DFT results

amorphous InGaZnO4, O atom (bonded to 1 In, 1 Ga and 2 Zn; 3.01 Å from the defect) at an O vacancy holding one H (charge -1; as H on metal; the missing O was bonded to 1 In, 1 Ga and 1 Zn; nearest metals Ga at 1.8 Å, Zn at 2.1 Å, In at 2.6 Å, Zn at 2.7 Å and Zn at 3.3 Å) by r2SCAN (remark: not checked against measurements; a learned potential made the glass; it may ionize in a larger cell; metals trap two of the electrons, and in HSE06 such forms are almost never as stable as charge +1; includes a lasting rearrangement of the glass; without the cell's charged background, about 0.2 eV higher per unit of positive charge; with the core hole its sign may differ) => initial-state O 1s binding-energy shift (relative to its element's mean in the defect-free film) -0.08 eV, initial-state O 1s binding-energy shift (relative to the same atom without the defect) -0.65 eV